DFT results

Within r2SCAN on r2SCAN+rVV10 geometries, an N atom (in C7H12NOZr; bonded to 2 C and Zr; accepting an H bond from O) of the adsorbed product of the step O-Zr(C5H5)(NMe2)2* + H2O → O-Zr(C5H5)(NMe2)(OH)* + HNMe2 (earlier: ZrCp(NMe2)3 binds at O-H and loses NMe2 as HNMe2) on hydroxylated hexagonal La2O3(0001), with 10.0 OH per nm² (coverage 0.83 per nm²) (remark: one of several forms of this termination; the surface is metastable, as it has a lower form; the product may have lower forms; a little less sure, as it converged slowly) is found to have a Bader atomic charge q(N) in the core-hole final state, hole charge counted of -1.21 e and a Bader electrons gained by the adsorbate upon core-hole creation (overestimates the charge transfer) of 0.18. An Al–F defect pair (Al_Si–F_O) in disilicon dinitride oxide (Si₂N₂O) in Cmc2₁, #36 (charge 0) was studied in r2SCAN meta-GGA, where its N Bader charge averaged over 2 atoms located 3.5 Å from the center of the defect equals -2.31 e and its QTAIM charge of a single Si atom 3.6 Å away from the defect centre equals 3.13 e. An N atom (in C6H17HfN3; bonded to 2 C and Hf; one of 2 alike) of reacted Hf(NMe2)4 (split into C6H17HfN3 (on N and Si), H (on N) and C2H6N (on Si)) on β-Si₃N₄ (101̄0) surface without adsorbates (coverage 0.76 per nm²) was studied in r2SCAN on r2SCAN+rVV10 geometries (remark: other products may be lower), where its initial-state Bader charge of N (no core hole) equals -1.29 e, its Bader atomic charge q(N) in the core-hole final state, hole charge counted equals -1.21 e, its Bader electrons gained by the adsorbate upon core-hole creation (overestimates the charge transfer) equals 0.30 and its difference between the highest and lowest initial-state N 1s shifts of like atoms equals 0.27 eV. An N atom (in C4H13N2Si; bonded to 2 C and Si, and to Hf of the surface; one of 2 alike) of the adsorbed product of the step SiH(NMe2)3 → SiH(NMe2)2* + NMe2* on bare monoclinic HfO2(-111) (coverage 0.76 per nm²) was studied in r2SCAN on r2SCAN+rVV10 geometries (remark: the product may have lower forms), where its initial-state Bader charge of N (no core hole) equals -1.48 e, its Bader atomic charge q(N) in the core-hole final state, hole charge counted equals -1.32 e and its Bader electrons gained by the adsorbate upon core-hole creation (overestimates the charge transfer) equals 0.17. Within r2SCAN on r2SCAN+rVV10 geometries, an N atom (in C4H10N; bonded to 2 C, and to Ti of the surface) of the adsorbed product of the step Ta(NtBu)(NEt2)3 → Ta(NtBu)(NEt2)2* + NEt2* on bare (100) face of TiN (coverage 0.86 per nm²) (remark: the product may have lower forms) is found to have an initial-state Bader charge of N (no core hole) of -1.23 e. A surface N atom (bonded to 2 H and Si, and to Si of the adsorbate; level with the adsorbate-free surface's top heavy atom) beside intact adsorbed SiCl4 on Si(100)-(2×1), with one NH2 and one H on each dimer, and every NH2 on the same side of the row (coverage 0.85 per nm²) was studied in r2SCAN on r2SCAN+rVV10 geometries, where its initial-state Bader charge of N (no core hole) equals -1.69 e and its Bader atomic charge q(N) in the core-hole final state, hole charge counted equals -1.50 e. Within r2SCAN meta-GGA, an Y–H defect pair (Y_Al–Hᵢ) in wurtzite aluminum nitride (charge +1) is found to have a QTAIM charge of a single N atom 0.6 Å away from the defect centre of -2.06 e, an Al Bader charge averaged over 3 atoms located 2.1 Å from the center of the defect of 2.39 e, a QTAIM charge of a single N atom 2.9 Å away from the defect centre of -2.40 e, a q_Bader(N) at 3.1 Å from the defect centre (mean of 3 atoms, lower-valued of 2 distinct sets there) of -2.40 e, a Bader charge of one N atom 3.1 Å from the defect center (higher value of the 2 types at that distance) of -2.28 e and a q_Bader(N) at 3.2 Å from the defect centre (mean of 2 atoms, lower-valued of 2 distinct sets there) of -2.39 e. An N atom (in NH2; bonded to 2 H, and to 2 Ga of the surface) of the adsorbed product of the step NH3 → NH2* + H* (NH3 dissociates at a bond to H) on bare (101̄0) face of GaN (coverage 1.01 per nm²) was studied in r2SCAN on r2SCAN+rVV10 geometries (remark: the product may have lower forms), where its initial-state Bader charge of N (no core hole) equals -1.35 e, its Bader atomic charge q(N) in the core-hole final state, hole charge counted equals -1.30 e and its Bader electrons gained by the adsorbate upon core-hole creation (overestimates the charge transfer) equals 0.40.